Formula  Case  Method  Remark  Fraction of the surface covered by the molecules' van der Waals spheres  Diameter of the widest opening [Å]  Mean height of the molecules' top atoms above the surface [Å]
amorphous SiO2 film surface with an areal OH density of 4.1/nm²  full inhibitor layer of 1,3-dimethylimidazol-2-ylidene (bound by IMe + H* → C5H9N2*), supercell area 1.45 nm², surface density 0.7 molecules per nm²  r²SCAN+rVV10  one more molecule would fit; one patch of a glass that a learned potential made; the slab has a lower form  0.25  9.8  2.6
bare W(110)  inhibitor layer of benzaldehyde (bound by benzaldehyde → C7H5O* + ½ H2), 1.48 nm² cell, 0.7 molecules per nm²  r²SCAN+rVV10  -  0.28  8.2  2.9
amorphous HfO2 with 6.7 OH per nm²  inhibitor layer of 1,2-ethanedithiol (bound by ethanedithiol + OH* → C2H5S2* + H2O), 1.19 nm² cell, 0.8 molecules per nm²  r²SCAN+rVV10  one patch of a glass that a learned potential made  0.23  9.2  3.3
pristine TiN(100)  inhibitor layer of isopropanol (bound by iPrOH → C3H7O* + ½ H2), supercell area 1.78 nm², surface density 0.6 molecules per nm²  r²SCAN+rVV10  its electronic state is in doubt  0.14  12.7  4.2
amorphous Al2O3 with 7.2 OH per nm²  inhibitor layer of butylamine (bound by BuNH2 + OH* → C4H10N* + H2O), 1.11 nm² cell, 0.9 molecules per nm²  r²SCAN+rVV10  one patch of a glass that a learned potential made; some protons have moved; the slab has a lower form  0.30  7.6  2.8
amorphous TiO2 film surface with an areal OH density of 4.1/nm²  full inhibitor layer of butylphosphonic acid (bound by BuPO3H2 + OH* → PC4H10O3* + H2O), supercell area 1.46 nm², surface density 3.4 molecules per nm²  r²SCAN+rVV10  one patch of a glass that a learned potential made; some protons have moved  0.94  1.8  4.4
bare Ru(0001)  inhibitor layer of thiophene (bound by thiophene → C4H4S*), 1.57 nm² cell, 0.6 molecules per nm²  r²SCAN+rVV10  -  0.21  8.8  2.8
Mo(110) (clean surface)  inhibitor layer of imidazole (bound by imidazole → C3H3N2* + ½ H2), supercell area 1.54 nm², surface density 0.7 molecules per nm²  r²SCAN+rVV10  -  0.12  10.4  4.9
amorphous InGaZnO4 film surface with an areal OH density of 6.9/nm²  inhibitor layer of (dimethylamino)trimethylsilane (bound by SiMe3(NMe2) + H* → SiC3H9* + C2H7N), supercell area 1.16 nm², surface density 0.9 molecules per nm²  r²SCAN+rVV10  one patch of a glass that a learned potential made; the slab has a lower form  0.23  9.3  3.2
hydroxylated m-ZrO2(-111) slab carrying 4.5 bridging OH per nm²  inhibitor layer of butylphosphonic acid (bound by BuPO3H2 + OH* → PC4H10O3* + H2O), supercell area 1.33 nm², surface density 0.8 molecules per nm²  r²SCAN+rVV10  -  0.29  7.2  4.2
Pt(111) (clean surface)  inhibitor layer of acetylacetone (enol) (bound by Hacac → C5H7O2* + ½ H2), supercell area 1.67 nm², surface density 0.6 molecules per nm²  r²SCAN+rVV10  the first product reacted further  0.23  9.2  4.3
a-Si3N4 surface bearing 4.3 NH2 groups and 4.3 NH groups per nm²  inhibitor layer of isopropanol (bound by iPrOH → C3H7O* + H*, opening a bond of the surface), supercell area 1.16 nm², surface density 0.9 molecules per nm²  r²SCAN+rVV10  one patch of a glass that a learned potential made; sensitive to the site; the slab has a lower form; this layer may not form  0.23  8.8  4.1
2×1-reconstructed Si(100) with both atoms of each dimer terminated by one H apiece  inhibitor layer of acetic acid (bound by AcOH + H* → C2H3O2* + H2), supercell area 1.18 nm², surface density 0.8 molecules per nm²  r²SCAN+rVV10  this layer may not form  0.13  10.4  3.9
Cu2O(100) with 5.6 bridging OH per nm² (a model of copper's native oxide)  inhibitor layer of ethanol (bound by EtOH + OH* → C2H5O* + H2O), 1.43 nm² cell, 0.7 molecules per nm²  r²SCAN+rVV10  -  0.13  11.8  2.8
wurtzite CoO(0001) with 5.7 bridging OH per nm² (a model of cobalt's native oxide)  inhibitor layer of (dimethylamino)trimethylsilane (bound by SiMe3(NMe2) + H* → SiC3H9* + C2H7N), 1.40 nm² cell, 0.7 molecules per nm²  r²SCAN+rVV10  this layer may not form  0.23  7.4  3.6
bare Cu(111)  inhibitor layer of p-toluidine (bound by toluidine → C7H8N* + ½ H2), 1.48 nm² cell, 0.7 molecules per nm²  r²SCAN+rVV10  -  0.29  7.5  4.5
bare (001) face of TiSi2 in the C54 structure (Strukturbericht notation)  inhibitor layer of butanal (bound by butanal → C4H7O* + H*), supercell area 1.57 nm², surface density 0.6 molecules per nm²  r²SCAN+rVV10  the slab has a lower form  0.19  10.0  4.5